Simulation summary

## cubic aluminum arsenide, biaxially strained by -4.5% in the (110) plane, cell otherwise fixed
r²SCAN results
strain energy: 59.23 meV/atom
average in-plane stress (σxx + σyy)/2 (tensile > 0): -9.994 GPa

## tetragonal zirconium dioxide, ε = +3.6% along [110], all other strain components zero
rigid-ion Morse (force field) results
remark: doubtful
strain energy: 28.18 meV/atom
uniaxial stress σ (positive in tension): 22.14 GPa

## CuAu-ordered InGaP2 in P-4m2, +3% biaxial strain in the (001) plane, other dimensions held
PET-OMat-S (machine-learned potential) results
strain energy: 18.21 meV/atom
average in-plane stress (σxx + σyy)/2 (tensile > 0): 3.856 GPa

## Al2B3N4P in Imm2, [001]–[100] shear strain: +2.25%
MACE-MPA-0+D3(BJ) (machine-learned potential) results
strain energy: 2.049 meV/atom
shear stress: 3.343 GPa

## In3Al5Sb8 in Cm, biaxially strained by +3% in the (010) plane, cell otherwise fixed
CHGNet 0.3.0 (machine-learned potential) results
strain energy: 12.85 meV/atom
average in-plane stress (σxx + σyy)/2 (tensile > 0): 2.045 GPa

## Pb4SSe3 in R-3m, +1% uniaxial deformation along [11-20]
GFN1-xTB (tight binding) results
strain energy: 0.404 meV/atom
uniaxial stress σ (positive in tension): 0.543 GPa

## 21R-silicon carbide, biaxially strained by +0.8% in the (10-10) plane
MEAM (force field) results
strain energy: 1.946 meV/atom
average in-plane stress (σxx + σyy)/2 (tensile > 0): 3.724 GPa

## Co3Ni2Si10 in C2/m, +2% uniaxial deformation along [010]
MACE-MPA-0 (machine-learned potential) results
strain energy: 3.058 meV/atom
uniaxial stress σ (positive in tension): 3.739 GPa